Calculated properties

H₂O on Si(111) whose top Si atoms each carry one F, adsorbed without dissociation, 0.87/nm² by r²SCAN+rVV10 (remark: an idealized termination) → slab deformation energy 0.20 eV, adsorbate preparation energy 0.01 eV, interaction energy between the deformed adsorbate and the deformed surface -0.50 eV, nonlocal dispersion contribution to the adsorption energy -0.12 eV, adsorption-induced change in zero-point energy 0.07 eV, highest harmonic ν̃ of the adsorbate 3884 cm-1
*AlH₂F → *AlH₂ + *F on the Al/Rh-terminated RhAl(110) facet by rev-vdW-DF2 (remark: the saddle has no imaginary mode on a rigid slab) → r(Al···F) of the scissile bond in the transition structure 3.17 Å, net charge on the adsorbate at the saddle point (Bader partitioning) -0.05 e, ΔZPE‡ (forward) 0.00 eV
interstitial H in amorphous InGaZnO4 of low density (5.53 g/cm³), mean over O sites bonded to 2 In + 1 Zn by DFT (r2SCAN) (remark: a learned potential made the glass; not checked against measurements) → E − ⟨E⟩ over O sites at q = +1 -0.26 eV
OH/H-terminated GaAs(110) (one OH on each top-layer Ga, one H on each top-layer As), adsorbed product of the step O-H* + SiMe3(NMe2) → O-SiMe3* + HNMe2, surface coverage 0.74 nm⁻² by r²SCAN on r²SCAN+rVV10 geometries (remark: the surface is metastable, as it has a lower form; the product may have lower forms) → adsorbate-induced vacuum level shift relative to the adsorbate-free surface -0.13 eV
reaction Me-amd* + HI* → HMe-amd* + I* on Cu(111), HMe-amd: N,N'-dimethylacetamidine, Me-amd: N,N'-dimethylacetamidinate by rev-vdW-DF2 (remark: not checked against measurements) → ΔE_rxn (species adsorbed separately) -1.62 eV
Ir [Fm-3m], in biaxial tension in (100), equal strains in the plane, free along its normal by DFT (r2SCAN) (remark: past the first instability in r2SCAN) → lowest phonon frequency at 8% biaxial strain (small-supercell wavevectors, translational modes excluded, negative if imaginary) -2.21 THz, lowest phonon frequency at 10% biaxial strain (small-supercell wavevectors, translational modes excluded, negative if imaginary) -3.09 THz
bare In0.5Ga0.5As(110), recoil ejection of As from the surface, kick along the outward normal to the As atom, which has 2 As-In and 1 As-Ga bonds to the surface and is outermost, 1.46 nm² cell at 0 K by DFT (r2SCAN) → mean length of its As-In bonds to the surface (before the kick) 2.63 Å, initial length of the As–Ga bond to the surface 2.43 Å, QTAIM charge of the kicked As atom prior to the kick -0.64 e, mean Bader charge on the bonded Ga neighbors before the kick 0.64 e, mean Bader charge on the bonded In neighbors before the kick 0.74 e
gaseous TaOBr2, name: dibromooxotantalum by PBE0-D3(BJ)//ωB97X-D3(BJ) (remark: not checked against measurements) → vertical ionization potential 8.93 eV, first adiabatic ionization energy 8.44 eV, EA_vert 1.76 eV, electron affinity (adiabatic) 1.85 eV, VDE (anion) 1.95 eV
thermal ALD of IrAl on Al/Ir-terminated IrAl(110) from Ir(Me-amd)(CO)2, then Al(CH3)3, then H2, doses: 10 Pa for 2 s then 100 Pa for 10 s then 100 Pa for 10 s, with 5 s purges, Me-amd: N,N'-dimethylacetamidinate by a mean-field microkinetic model on rev-vdW-DF2 (worse than guessing on published processes) (remark: this model missed its lab check; growth from the precursor alone may be false; the precursor already loosens a ligand as it lands; the model has no sink for the precursor's carbon, so any that stays limits growth; no growth of IrAl, with solid C favoured; that may be false, as this functional puts deposition too far uphill; not yet steady) → net Al GPC at 100 °C 0.00 atoms/nm², net Ir GPC at 100 °C 0.13 atoms/nm²
dissociative electron attachment to gas-phase Co(CO)(NO)(PF₃) forming PF₃⁻ and Co(CO)(NO) by ωB97M-V//ωB97X-D3(BJ) (remark: not checked against measurements; spin-contaminated) → thermodynamic energy threshold E_thr at 0 K 1.50 eV
the gas-phase dissociative electron attachment e⁻ + ZnMe(NiPr2) → Zn(NiPr2) + CH3⁻ by ωB97M-V//ωB97X-D3(BJ) (remark: not checked against measurements) → thermodynamic energy threshold E_thr at 0 K 3.26 eV
free-standing (001) slab of tetragonal (P42/nmc) HfO₂ with 6 cation layers, hkl in the 3.6 × 3.6 × 5.2 Å cell setting, 2 H₂O/25 Å² adsorbed on each face by r²SCAN+rVV10 (remark: not checked against measurements) → parent bulk phase energy with the monoclinic (P21/c) bulk set to zero 127.8 meV per cation